DFT results

amorphous InGaZnO4 of low density (5.24 g/cm³), Ga atom (bonded to 4 O; to 5 O without the defect; 2.81 Å from the defect) at interstitial H (charge -1; as H on metal; nearest metals Ga at 1.5 Å, Zn at 2.7 Å, Ga at 2.8 Å, Ga at 3.0 Å and In at 3.0 Å); r2SCAN (remark: not checked against measurements; a learned potential made the glass; usually not the lowest form at this charge; without the cell's charged background, about 0.2 eV higher per unit of positive charge; with the core hole its sign may differ); initial-state gallium 1s core-electron binding energy minus its mean value in the film without defects: -0.26 eV; ΔEB(Ga 1s, initial state) with respect to the same site in the defect-free cell: 0.31 eV